## orthorhombic Ru2Rh2Co (No. 71)
PET-OMat-S (machine-learned potential) results
lowest optical phonon at the zone centre (negative if imaginary): 119.3 cm⁻¹

## LaRh2In2B (P4/mmm)
PET-OMat-S (machine-learned potential) results
lowest optical phonon at the zone centre (negative if imaginary): 70.54 cm⁻¹

## cubic Pd7Fe (No. 225)
hybrid DFT (HSE06) results
lowest optical phonon at the zone centre (negative if imaginary): 61.40 cm⁻¹

## Rh3P3I5Br (P31m)
DFT (LDA) results
lowest optical phonon at the zone centre (negative if imaginary): 41.38 cm⁻¹

## La2Ru2GeSi (P4mm), at 4 GPa
DFT (PBEsol) results
lowest optical phonon at the zone centre (negative if imaginary): 99.90 cm⁻¹

## orthorhombic magnesium ditelluride (No. 58)
PET-OMAD-S (machine-learned potential) results
lowest optical phonon at the zone centre (negative if imaginary): 14.61 cm⁻¹

## hexagonal Ta2P3 (No. 187)
hybrid DFT (HSE06) results
lowest optical phonon at the zone centre (negative if imaginary): 111.0 cm⁻¹

## tetragonal ordered Ga0.8Al0.2P (No. 82)
PET-OMAD-S (machine-learned potential) results
lowest optical phonon at the zone centre (negative if imaginary): 105.6 cm⁻¹
mean lattice thermal conductivity at 300 K: 47.32 W/(m K)
lattice thermal conductivity across the c axis at 300 K: 47.99 W/(m K)
lattice thermal conductivity along the c axis at 300 K: 45.98 W/(m K)
mean lattice thermal conductivity at 300 K with a single isotope of each element: 48.86 W/(m K)